Compound, Case, Method, Remark, Result
(100)-(2×1) Si0.5Ge0.5 with one H on each dimer atom, "etch step (*Ge)2(*SiH)GeH + H2O(g) → (*Ge)2GeH(OH) + *SiH2 (H2O breaking the Ge-Si dimer bond), 1.22 nm² supercell", transition-state theory on r2SCAN+rVV10, this method missed its lab check on barriers; one random arrangement of the alloy, "log10 of the rate per empty site in s⁻¹ for gas-phase reactant at 1 Torr crossing the barrier at 25 °C -19.4; log10 of the rate per empty site in s⁻¹ for gas-phase reactant at 1 Torr crossing the barrier at 250 °C -9.8; log10 of the rate per empty site in s⁻¹ for gas-phase reactant at 1 Torr crossing the barrier at 600 °C -4.6; log10 k (k in s⁻¹) at 25 °C, starting from the adsorbed state -13.8; log10 k (k in s⁻¹) at 250 °C, starting from the adsorbed state -2.8"
F-terminated Si(100)-(2×1) (one F per dimer atom), "etch step (*Si)2(*SiF)SiF + CF2(g) → (*Si)2SiF-CF2-*SiF (CF2 inserting into the Si-Si dimer bond), cell area 1.18 nm²", transition-state theory on RPBE//r2SCAN+rVV10, r2SCAN+rVV10 missed its lab check on barriers; a barrierless path may exist, "log10 reaction rate (s⁻¹ per free site, from gas, 1 Torr, 25 °C) -6.9; log10 reaction rate (s⁻¹ per free site, from gas, 1 Torr, 250 °C) -3.2; log10 reaction rate (s⁻¹ per free site, from gas, 1 Torr, 600 °C) -1.0"
α-cristobalite SiO2(101) terminated by 4.9 non-geminal single silanol groups per nm², "reaction O-Mo(NtBu)2(NMe2)* + H2O → O-Mo(NtBu)2(OH)* + HNMe2 (co-reactant's ligand exchange; following O-H* + Mo(NtBu)2(NMe2)2 → O-Mo(NtBu)2(NMe2)* + HNMe2; the grafted Mo is bonded to one O of the surface), 1.63 nm² supercell", transition-state theory on RPBE//r2SCAN+rVV10, r2SCAN+rVV10 missed its lab check on barriers; the products lie above the transition state, "base-10 logarithm of the per-site rate (s⁻¹, per free site) of barrier crossing from the gas at 1 Torr and 100 °C -5.5; base-10 logarithm of the per-site rate (s⁻¹, per free site) of barrier crossing from the gas at 1 Torr and 200 °C -4.2; base-10 logarithm of the per-site rate (s⁻¹, per free site) of barrier crossing from the gas at 1 Torr and 300 °C -3.2; base-10 logarithm of the per-site rate (s⁻¹, per free site) of barrier crossing from the gas at 1 Torr and 400 °C -2.6; log10 k (s⁻¹) for barrier crossing from the adsorbed state, 100 °C 2.3; log10 k (s⁻¹) for barrier crossing from the adsorbed state, 200 °C 4.3"
"fluorinated beta-Ga2O3(010), 11.6 F/nm²", "ligand transfer F* + SiCl4 → Cl* + SiFCl3, which hands Cl to a top Ga atom (originally bonded to 3 F and 2 O), 1.37 nm² supercell", transition-state theory on RPBE//r2SCAN+rVV10, "r2SCAN+rVV10 missed its lab check on barriers; the surface is metastable, as it has a lower form", log10 of the rate per empty site in s⁻¹ for gas-phase reactant at 1 Torr crossing the barrier at 150 °C -13.2; log10 of the rate per empty site in s⁻¹ for gas-phase reactant at 1 Torr crossing the barrier at 250 °C -10.6; log10 of the rate per empty site in s⁻¹ for gas-phase reactant at 1 Torr crossing the barrier at 350 °C -8.8
(111) face of germanium capped with hydrogen atoms, "reaction SiH4(g) + H* → SiH3* + H2(g) (exchange with a surface group; the molecule's Si atom gives one of its own H atoms to the leaving group, and takes the surface's) at a surface Ge atom, 1.25 nm² supercell", transition-state theory on rev-vdW-DF2//r2SCAN+rVV10, not checked against measurements, "base-10 logarithm of the per-site rate (s⁻¹, per free site) of barrier crossing from the gas at 1 Torr and 300 °C -12.9; base-10 logarithm of the per-site rate (s⁻¹, per free site) of barrier crossing from the gas at 1 Torr and 400 °C -10.1; base-10 logarithm of the per-site rate (s⁻¹, per free site) of barrier crossing from the gas at 1 Torr and 500 °C -8.0"
β-Si3N4(0001) surface with 6.0 NH2 groups and 6.0 NH groups per nm², "etch step (*N)2(*NH)Si(OCH3) + H2O(g) → (*N)2Si(OCH3)(OH)···*NH2 (H2O adding across the Si-N back bond (to *NH)), cell area 1.50 nm²", transition-state theory on r2SCAN+rVV10, this method missed its lab check on barriers, "log10 reaction rate (s⁻¹ per free site, from gas, 1 Torr, 25 °C) -21.5; log10 reaction rate (s⁻¹ per free site, from gas, 1 Torr, 250 °C) -11.6; log10 reaction rate (s⁻¹ per free site, from gas, 1 Torr, 600 °C) -6.3; log₁₀ of the surface reaction rate constant k (s⁻¹) from the adsorbed state at 25 °C -19.4; log₁₀ of the surface reaction rate constant k (s⁻¹) from the adsorbed state at 250 °C -6.2; log₁₀ of the surface reaction rate constant k (s⁻¹) from the adsorbed state at 600 °C 0.8"